First-principles data

monoclinic TcO(SO4)·H2O in C2 by DFT (r2SCAN) => net magnetization 0.30 Bohr magnetons per atom
cubic K2TiIrO6 in Fm-3m by DFT (r2SCAN) => atomic volume 11.8 A^3/atom
monoclinic FeBe2Al2 in C2/m by DFT (r2SCAN) => net magnetization 0.00 Bohr magnetons per atom
TlAlSiTe4 in I222 by hybrid DFT (HSE06) => theoretical minimum vertical gap between the valence and conduction bands 1.91 eV